| Crystal | Symmetry | Theory | Total energy minus that of the C2/m configuration in which 46% of pairs are unlike [meV/atom] |
|---|---|---|---|
| Sc$_{3}$InN$_{4}$ | I4/mmm, #139 | DFT-PBEsol | 11.79 |